First-principles data

* InGa6Sb7 (I-4m2, tetragonal): hybrid DFT (HSE06) calculated Eg^dir 0.594 eV
* SiSTe (R-3m, rhombohedral), (0001) in-plane biaxial strain of +1.5%: r2SCAN+D3(BJ) lattice constant a 3.566 angstrom, unit-cell parameter c 37.69 angstrom, ρ 4.507 g/cc, average nearest-neighbor distance ⟨dNN⟩ 2.491 angstrom, shortest Si nearest-neighbour distance 2.404 angstrom, longest center-to-vertex distance in the Si coordination polyhedron 2.404 angstrom
* VWSe2Te2 (P-6m2, hexagonal): hybrid DFT (HSE06) maximum local spin moment 1.480 Bohr magnetons
* Hf3Mo2Pd (P4/mmm, tetragonal): PET-MAD-S 1.6 (machine-learned potential) bulk modulus B 142 GPa